First-principles data

r2SCAN gives a Cu_Ti center in rutile (TiO2) (net spin 2 μB at charge -1 and 1 μB at charge -2) (remark: depends on the cell's size; from an extrapolated curve; such barriers missed their lab check, and real ones can be far lower) a classical barrier for electron capture at charge state -1 (configuration-coordinate diagram) of 0.39 eV.

HSE06 predicts that the (Si_Al–Va_O) defect complex in rhombohedral LaAlO3 in R-3c (in its lowest form at each charge) (remark: rough, as the host's stress is far from linear; not checked against measurements) has a min eig(Pij), elastic dipole tensor, q = +1, EF − E_VBM = 0 (positive for expansion) of -9.0 eV, an intermediate principal double-force moment of the defect (elastic dipole, positive = expansive), charge +1, Fermi level at the top of the valence band of -4.9 eV and a most positive principal value of the elastic dipole tensor for charge state +1, Fermi level pinned at the VBM (positive for an expansive defect) of -4.6 eV.

r2SCAN predicts that Pca2_1 Hf0.5Zr0.5O2:(Ga,Sc) with 3.12% Ga and 3.12% Sc on the cation sublattice and 1.56% charge-compensating V_O on the O sublattice (stress-free, one quasi-random Hf15Zr15GaScO63 cell, single domain, axis 1 the long one and 3 along the polarization as counted from fluorite) (remark: not checked against measurements) has an e33 of -1.16 C m⁻², an e31 of -1.69 C m⁻², an e32 of -1.48 C m⁻², an e15 of -0.26 C m⁻² and an e24 of 0.72 C m⁻².

r2SCAN+rVV10//rev-vdW-DF2 gives CHCC adsorbed on the Ir (100) facet (remark: the same calculation in rev-vdW-DF2 missed its lab check) a formation energy referenced to gas-phase CH4 and H2 of 4.00 eV.

ωB97M-V//r2SCAN+rVV10 predicts that the ligand transfer F* + BCl3 → Cl* + BFCl2, which hands Cl to a top Ba atom (originally bonded to 7 F) on BaF2 (111) (1.48 nm² cell) (remark: r2SCAN+rVV10 missed its lab check on barriers; a lower path may exist; a more strongly bound state lies off this path; the saddle may be that of another motion) has an effective activation energy Ea,eff (largest uphill climb from any state to a later one, desorption included) of 0.78 eV.

HSE06 gives a Hf_Al center in ordered AlSb0.125As0.875 in F-43m (an ordered alloy, on the 16e site with 4 As neighbours at a mean 2.48 Å) (remark: a further charge may be stable; this method missed its lab check) a max. stable charge state q of 1 e and a lower end of the stable charge-state range of 0.00 e.

r2SCAN predicts that cation-codoped polar orthorhombic Hf0.5Zr0.5O2 containing Al (3.12% of cation sites) and P (3.12% of cation sites) (stress-free, one quasi-random Hf15Zr15AlPO64 cell) has an orientationally averaged static dielectric constant, clamped cell of 25.0, a clamped static relative permittivity along a (long axis) of 19.4, an ε22(0), electronic plus ionic, at fixed strain of 27.1 and an ε33^S (static, polar axis c) of 28.6.

optB88-vdW//rev-vdW-DF2 predicts that Co(CH2CHCH2)(CO)3 adsorbed on Co/Si-terminated CoSi(100) precovered with 5.1 CH3 per nm² (1.56 nm² cell) (remark: the same calculation in rev-vdW-DF2 missed its lab check on clean surfaces) has an adsorption energy, with more negative values meaning stronger binding of -1.39 eV.

PBEsol predicts that polar orthorhombic (Pca21) ZrO2 ((011) film at -1% biaxial strain, lowest unconstrained path found for polarization reversal in 32 formula units) (remark: not checked against measurements) has an activation barrier for ferroelectric switching of 29.6 meV per formula unit.

r2SCAN gives an In atom (bonded to 5 O; to 6 O without the defect; 2.31 Å from the defect) at an O vacancy (charge 0; the missing O was bonded to 2 In and 1 Ga; nearest metals Ga at 1.5 Å, In at 1.6 Å, In at 2.3 Å, In at 3.2 Å and In at 3.5 Å) in amorphous 10:1:1 indium-gallium-zinc oxide (remark: such values missed their lab check, which had only other elements; a learned potential made the glass) a ¹¹⁵In C_Q of 228 MHz and an EFG asymmetry parameter η of 0.74.

PBEsol on HSE06 geometries predicts that the (Al_Ga–Mn_Ga) defect complex in wurtzite GaN (charge +1, spin 3/2, about C1 symmetry, nucleus: Mn with 4 N at 1.87 to 1.93 Å, part of the defect and with the most spin) (remark: transition-metal guests' couplings missed their lab check; the orbital term is left out, and may be large) has an isotropic part of the manganese-55 hyperfine interaction of -85.4 MHz and an axial hyperfine constant b(⁵⁵Mn) (A∥ = A_iso + 2b) of -27.3 MHz.

HISS gives a F_i center in bixbyite In2O3 in Ia-3 (net spin 2 μB at charge +1 and 1 μB at charge 0) (remark: the same atoms are lower as another defect; such values missed their lab check) a ħΩ (charge +1, +1/0 configuration coordinate) of 25 meV, an energy released on relaxing charge state 0 from the equilibrium geometry of charge state +1 to its own of 1.31 eV, a Huang–Rhys factor S for relaxation in charge state 0 from the geometry of charge state +1 of 41, a ħΩ (charge 0, +1/0 configuration coordinate) of 29 meV and a PL band width W(0 K) for electron capture by the +1 state of 0.52 eV.